Computed values

When CuInLiS₃ (space group Imm2) (under 4.5 GPa) is calculated with PBE, the d_max from Cu to its first coordination shell is 2.311 Å and the relative change in volume ΔV/V0 is -7.128 %.

When Ag₃AuCu₂Sn₂ (space group Amm2) ((001) plane strained biaxially by -1.5%) is calculated with PBEsol, the d_max from Cu to its first coordination shell is 3.161 Å and the lattice strain perpendicular to the (001) planes is 2.218 %.

We ran PBEsol on Cu₃Ni (space group Cmmm) ((100) plane strained biaxially by -2.4%) and found that its d_max from Cu to its first coordination shell is 2.570 Å and its lattice strain perpendicular to the (100) planes is 2.477 %.

When Cl₂CuFV (space group C2/m) (under 3 GPa) is calculated with r2SCAN, the d_max from Cu to its first coordination shell is 2.383 Å and the relative change in volume ΔV/V0 is -5.340 %.

We ran PBE on Ni3Cu3Sn2 (space group Pm) (-3% uniaxial strain along [100]) and found that its d_max from Cu to its first coordination shell is 2.863 Å and its mean strain normal to the load axis is 1.301 %.

We ran PBEsol on Co4Cu (space group Cm) (-3% uniaxial strain along [100]) and found that its d_max from Cu to its first coordination shell is 2.504 Å and its mean strain normal to the load axis is 0.976 %.

When CuZr2 (space group C2/m) (-2.4% biaxial strain in the (010) plane) is calculated with PBEsol, the d_max from Cu to its first coordination shell is 3.301 Å and the lattice strain perpendicular to the (010) planes is 2.991 %.

When Cu8SbAs3 (space group Amm2) (-0.5% biaxial strain in the (010) plane) is calculated with r2SCAN, the d_max from Cu to its first coordination shell is 2.771 Å and the lattice strain perpendicular to the (010) planes is 0.532 %.

When Hf4CoCu (space group C2/m) (-0.75% uniaxial strain along [010]) is calculated with PBE, the d_max from Cu to its first coordination shell is 3.194 Å and the mean strain normal to the load axis is 0.243 %.

We ran PBEsol on CuNi₂Sn (space group Ama2) ((001) plane strained biaxially by -1.2%) and found that its d_max from Cu to its first coordination shell is 2.805 Å and its lattice strain perpendicular to the (001) planes is 1.285 %.

We ran PBEsol on Sn2Cu5Te7 (space group C2) (-3% uniaxial strain along [001]) and found that its d_max from Cu to its first coordination shell is 2.538 Å and its mean strain normal to the load axis is 1.148 %.

We ran PBEsol on Au₂CuSn₃ (space group C2/m) (uniaxial [010] strain of +2%) and found that its d_max from Cu to its first coordination shell is 2.752 Å and its mean strain normal to the load axis is -0.793 %.

We ran PBEsol on CuPd₃ (space group Cmmm) and found that its d_max from Cu to its first coordination shell is 2.706 Å.